Computed values

When the second intermediate in the aqueous cleavage of the Si-O bond of SiF3-OSiH3 (a cluster model of SiO2) by OH⁻ with N(CH3)4⁺ (3 further explicit waters, etchant at 1 mol/L, its parts already together, associative path; at this point: adduct) is calculated with ωB97M-V/SMD//B3LYP-D4, the WBI(Si–O_leaving) is 0.57, the intrinsic atomic orbital partial charge on the central silicon atom is 1.93 e and the intrinsic atomic orbital (IAO) charge of the departing oxygen is -1.04 e.